{"compound": "H⁺ release in aqueous medium ([Ge(C2H4NO2)2(OH)2] + H2O ⇄ [Ge(C2H4NO2)2(OH)3]⁻ + H⁺)", "system": "ligand, in any protonation state: glycinate", "method": "ωB97M-V/SMD//B3LYP-D4 with no outer waters and a literature proton hydration energy", "remark": "this method missed its lab check; the method's mean absolute error on like measurements is 4.1 log units", "acid ionization constant (pK_a) at 25 °C": 11.7, "ΔG° of reaction at 25 °C [kJ mol⁻¹]": 66.6}
{"compound": "the aqueous equilibrium [Ge(C2O4)2(H2O)2] ⇌ [Ge(C2O4)2(OH)(H2O)]⁻ + H⁺", "system": "ligand, in any protonation state: oxalate", "method": "PBE0-D3(BJ)/SMD//B3LYP-D4 with 12 explicit outer waters", "remark": "the same calculation in ωB97M-V/SMD missed its lab check; the method's mean absolute error on like measurements is 2.2 log units", "acid ionization constant (pK_a) at 25 °C": 1.9}
{"compound": "formation of neutral [Pb(C6H4O2)(H2O)2] and H⁺ from the [Pb(C6H5O2)(H2O)2]⁺ cation in water", "system": "ligand, in any protonation state: catecholate", "method": "DLPNO-CCSD(T)/CBS//B3LYP-D4 plus ωB97M-V/SMD solvation with no outer waters and a literature proton hydration energy", "remark": "the same calculation in ωB97M-V/SMD missed its lab check; the method's mean absolute error on like measurements is 4.4 log units", "acid ionization constant (pK_a) at 25 °C": 3.9}
{"compound": "aqueous-phase deprotonation step [Pb(C4H4O6)(H2O)] → [Pb(C4H3O6)(H2O)]⁻ + H⁺", "system": "ligand, in any protonation state: L-tartrate", "method": "LC-ωPBE-D3(BJ)/SMD//B3LYP-D4 with no outer waters and a literature proton hydration energy", "remark": "the same calculation in ωB97M-V/SMD missed its lab check; the method's mean absolute error on like measurements is 4.1 log units", "acid ionization constant (pK_a) at 25 °C": 10.0}
{"compound": "aqueous protolysis reaction [Co(C2H8N2)(H2O)4]³⁺ ⇄ [Co(C2H8N2)(OH)(H2O)3]²⁺ + H⁺", "system": "ligand, in any protonation state: ethylenediamine", "method": "r²SCAN-D4/SMD//B3LYP-D4 with 12 explicit outer waters", "remark": "the same calculation in ωB97M-V/SMD missed its lab check; the method's mean absolute error on like measurements is 2.6 log units", "acid ionization constant (pK_a) at 25 °C": 2.5}
{"compound": "the aqueous equilibrium [Co(C10H13N2O8)(H2O)]⁻ ⇌ [Co(C10H12N2O8)(H2O)]²⁻ + H⁺", "system": "ligand, in any protonation state: ethylenediaminetetraacetate", "method": "LC-ωPBE-D3(BJ)/SMD//B3LYP-D4 with no outer waters and a literature proton hydration energy", "remark": "the same calculation in ωB97M-V/SMD missed its lab check; the method's mean absolute error on like measurements is 4.1 log units", "acid ionization constant (pK_a) at 25 °C": 5.2}
{"compound": "the aqueous equilibrium [B(C4H4O6)(OH)] + H2O ⇌ [B(C4H4O6)(OH)2]⁻ + H⁺", "system": "ligand, in any protonation state: L-tartrate", "method": "LC-ωPBE-D3(BJ)/SMD//B3LYP-D4 with no outer waters and a literature proton hydration energy", "remark": "the same calculation in ωB97M-V/SMD missed its lab check; the method's mean absolute error on like measurements is 4.1 log units", "acid ionization constant (pK_a) at 25 °C": 1.1}
{"compound": "formation of neutral [Au(C3H4N2)(OH)] and H⁺ from the [Au(C3H4N2)(H2O)]⁺ cation in water", "system": "ligand, in any protonation state: imidazole", "method": "ωB97M-V/C-PCM//B3LYP-D4 with no outer waters and a literature proton hydration energy", "remark": "the same calculation in ωB97M-V/SMD missed its lab check", "acid ionization constant (pK_a) at 25 °C": 1.7}